crystal  space group  case  functional  remark  result
IrRu  No. 166  (11-20) face, 9.5 Å film  PBE  -  surface energy 2.93 J m⁻²
CoCuSi4  R-3m  neutral Cu-on-Si antisite (10-fold site), 24-atom cell  PBE  -  average DOS within approximately ±0.4 eV of the Fermi level 0.338 states/eV per atom
MnP-type PdGe  -  -  AM05  doubtful: it includes the strain energy of another functional's geometry  enthalpy of formation -0.46 eV/atom
Al2InP3  No. 156  -  MACE-MPA-0 (machine-learned potential)  -  average volume per atom 22.5 Å3/atom
ordered Ga0.5Al0.5As0.5Sb0.5  No. 156  neutral Ga on the Al site, 36-atom cell, from the pure elements  MACE-MPA-0 (machine-learned potential)  -  energy of formation 0.20 eV
TiTaC2  No. 123  (1 1 0) face, 8.8 Å film  PBE  -  average DOS within approximately ±0.2 eV of the Fermi level 0.244 states/eV per atom
ordered Hf0.5Ti0.5Si2  No. 38  (0 1 0) face, 7.2 Å film  PBE  -  vacuum work function 4.52 eV
SnCuO2  P4mm  Cd substituting for Cu, 1 in 8  r2SCAN  doubtful: it includes the strain energy of another functional's geometry  energy of substitution -1.31 eV
HfSSe  P3m1  sheet, 3 layers  PET-MAD-S 1.6+D3(BJ) (machine-learned potential)  -  cleavage energy 0.35 J m⁻²
Pt3Se2Te4  No. 8  -  r2SCAN  -  average DOS within approximately ±0.4 eV of the Fermi level 0.280 states/eV per atom
Li2ZrSiO5  P4/nmm  -  rigid-ion Morse (force field)  -  elastic constant C44 76.98 GPa; frequency of the highest optical mode at Γ in the computed cell 996.9 1/cm; ν (Hill average) 0.270; longitudinal wave velocity of the polycrystalline aggregate 9.161 km s⁻¹; v_t (polycrystal) 5.140 km s⁻¹; Debye temperature from elastic constants 768.2 K
ordered Sr0.5Ca0.5HfO2F2  No. 6  -  SevenNet-l3i5 (machine-learned potential)  -  v_t (polycrystal) 2.783 km s⁻¹; Debye temperature from elastic constants 394.0 K
TiVGeSi3  C2  -  AM05  doubtful: it includes the strain energy of another functional's geometry  enthalpy of formation -0.58 eV/atom
FeMn3Li4As4O16  No. 6  -  CHGNet 0.3.0 (machine-learned potential)  not the ground state  isotropic shear modulus μ (Hill approximation) 20.99 GPa; E_VRH 56.10 GPa; frequency of the highest optical mode at Γ in the computed cell 757.8 1/cm; mixing enthalpy with respect to Pnma LiMnAsO4 and Pnma LiFeAsO4 -0.420 meV per atom; ν (Hill average) 0.336; longitudinal wave velocity of the polycrystalline aggregate 4.634 km s⁻¹
AgTe2Se  I4/mmm  -  PBE  -  average DOS within approximately ±0.2 eV of the Fermi level 0.388 states/eV per atom; Fermi velocity averaged over the Fermi surface 8.942 10⁵ m/s
ordered Sn0.25Ge0.75  No. 156  Ge-site P (next to 1 Ge and 3 Sn), 1 in 27  PBE+D3(BJ)  -  energy of substitution 0.10 eV